Simulation summary

Within r2SCAN+rVV10, the reaction Si-N + HBr → Si-Br + H-N of one molecule with one Si-N bond in vitreous Si4O5N2 (at one 1.75 Å bond picked for a low transition state, with the attacked Si bonded to 2 O and 2 N, and the leaving N to 3 Si at angles of 115° and 129° to the bond, with the molecule beside it, before it reacts) (remark: a learned potential made the glass) is found to have a Si–N distance (attacked atom to leaving atom) of 1.75 Å, a Si–Br distance (attacked atom to the molecule's Br) of 3.53 Å, a d(Br_molecule–H_transferred) of 1.44 Å and an internuclear distance r from the migrating H to the leaving-group N of 3.84 Å.
Within r2SCAN+rVV10, the reaction Si-N + H2 → Si-H + H-N of one molecule with one Si-N bond in a-SiCN:H with 21 at.% H (modeled as Si46N32C26H28) (at one 1.84 Å bond picked for a low product, with the attacked Si bonded to 1 N and 3 C, and the leaving N to 3 Si at angles of 84° and 132° to the bond, with the molecule beside it, before it reacts) (remark: the glass is a bond-switching model) is found to have a Si–N distance (attacked atom to leaving atom) of 1.85 Å, a distance between the attacked Si and the attacking H of the molecule of 4.11 Å, an attacking hydrogen–transferred hydrogen separation of 0.75 Å and an internuclear distance r from the migrating H to the leaving-group N of 3.02 Å.
Within r2SCAN+rVV10, the reaction Si-N + CH3OH → Si-OCH3 + H-N of one molecule with one Si-N bond in vitreous Si2N2O (after reaction at a single typical 1.72 Å bond, target Si originally 4-fold coordinated by N, leaving N 3-fold by Si at 118° and 128° to the bond) (remark: a learned potential made the glass; other bonds change too; the attacked bond doesn't fully break) is found to have a Si–N distance (attacked atom to leaving atom) of 1.94 Å, a Si–O distance (attacked atom to the molecule's O) of 1.79 Å, a d(O_molecule–H_transferred) of 3.45 Å and an internuclear distance r from the migrating H to the leaving-group N of 1.03 Å.